Crystal & Space group & System & Method & Remark & Result & experiment \\
\hline
LaLuO3 & Pnma & - & r2SCAN+U ΔSCF, scaled to measurement & - & position of the lowest-energy 4f-5d absorption band of trivalent cerium 3.84 eV; photon energy of Ce(III) 5d-4f luminescence 3.35 eV & - \\
calcium nickel silicide CaNiSi & #62 & - & r2SCAN & - & net spin moment 0.00 μB/atom & - \\
Fe-Ga compound Fe$_{8}$Ga & #12 & - & r2SCAN & - & G 75 GPa; Young's modulus E 196 GPa & - \\
GaAl$_{3}$Ge$_{4}$As$_{4}$O$_{24}$ & #147 & - & r2SCAN+rVV10 & - & ρ$_{calc}$ 5.71 g cm⁻³; formation energy with respect to competing phases 65 meV/atom; cohesive energy per atom 5.06 eV per atom & - \\
La2C3 & I-43d & - & r2SCAN & - & ρ$_{calc}$ 6.05 g cm⁻³; formation energy with respect to competing phases 14 meV/atom; cohesive energy per atom 6.44 eV per atom; DOS at E$_{F}$ 0.46 per eV per atom & density 6.08 g/cm³ \\
Ni$_{3}$SiBi$_{2}$ (0001) surface & #194 & slab: large & RPBE & - & E$_{ad}$ of H using RPBE 0.44 eV & - \\
Y-Rh compound Y$_{4}$Rh$_{3}$ & #220 & - & revTPSS & - & atomic volume 22.1 Å³/atom & - \\
Th-Ag-Zn compound ThAgZn & #194 & - & r2SCAN & - & formation energy from the elements -0.21 eV per atom & - \\
manganese titanium oxide MnTi$_{2}$O$_{6}$ & #60 & neutral oxygen vacancy (V$_\text{O}$), in the oxygen-rich limit & r2SCAN & - & formation energy 3.03 eV & - \\
(As4S4)(S8)4 & C222 & P on S's site & r2SCAN+rVV10, against HSE06's band edges & - & defect acceptor level above the valence band edge 1.42 eV; min(E$_{T}$ − E$_{V}$, E$_{C}$ − E$_{T}$) for the deepest defect level 1.21 eV; acceptor-related emission peak energy 1.25 eV; classical carrier capture barrier ΔE$_{b}$ 2.37 eV & - \\
Pa$_{2}$CF & #166 & - & r2SCAN+rVV10 & - & G 78 GPa; Young's modulus E 196 GPa & - \\
calcium osmium silicide CaOsSi$_{2}$ & #63 & - & r2SCAN & - & formation energy with respect to competing phases 121 meV/atom; DOS at E$_{F}$ 0.35 per eV per atom & - \\
Zn$_{4}$Ga$_{7}$O$_{4}$N$_{7}$HF & #6 & - & HSE06+D3 & - & calculated minimum direct band gap 2.30 eV; calculated E$_{g}$ (with SOC) 2.29 eV; ρ$_{calc}$ 5.79 g cm⁻³; formation energy with respect to competing phases 19 meV/atom & - \\
sodium hexafluoroniobate & #148 & - & r2SCAN & - & G 7 GPa; Young's modulus E 12 GPa & - \\
Hf-Re-Ir compound Hf$_{2}$ReIr & #225 & oxygen interstitial (O$_\text{i}$) & r2SCAN & - & E$_{b}$ of one added O atom 1.65 eV; excess volume of the cell with one added O atom over the pristine cell 7.2 Å³; change in total magnetic moment of the cell on adding one O atom 0.00 μB & - \\
Hf$_{2}$ON$_{2}$ & #62 & - & r2SCAN & - & net spin moment 0.00 μB/atom & - \\
strontium tantalum oxide Sr$_{3}$Ta$_{2}$O$_{8}$ & #7 & - & HSE06 & - & calculated minimum direct band gap 5.80 eV; ρ$_{calc}$ 6.22 g cm⁻³ & - \\
platinum tungsten oxide PtW$_{7}$O$_{24}$ & #2 & - & r2SCAN+U & - & net spin moment 0.00 μB/atom & - \\
KLa$_{12}$Sn$_{2}$MoO$_{24}$ & #148 & - & r2SCAN & the magnetic order is undecided & maximum local magnetic moment 1.73 μB; net magnetization 0.05 T; energy of the lowest non-ferromagnetic order relative to the ferromagnetic state 0.0 meV per magnetic atom & - \\
half-Heusler NbCoSn (110) surface & - & NSP calculation & r2SCAN & - & work function φ 4.41 eV & - \\
Li2MgZr2N4 & R-3m & - & r2SCAN & - & ρ$_{calc}$ 4.77 g cm⁻³; formation energy with respect to competing phases 8 meV/atom; cohesive energy per atom 5.37 eV per atom & - \\
LaSc3Se6 & P21/m & - & r2SCAN & - & bulk modulus B 67 GPa & - \\
titanium rhodium arsenide TiRhAs & #62 & - & r2SCAN & - & ρ$_{calc}$ 8.36 g cm⁻³; formation energy with respect to competing phases 53 meV/atom; cohesive energy per atom 5.28 eV per atom; DOS at E$_{F}$ 0.14 per eV per atom & - \\
strontium hafnium oxide Sr$_{3}$Hf$_{2}$O$_{7}$ & #68 & - & r2SCAN+rVV10 & - & ρ$_{calc}$ 7.02 g cm⁻³; formation energy with respect to competing phases 14 meV/atom; cohesive energy per atom 6.85 eV per atom & - \\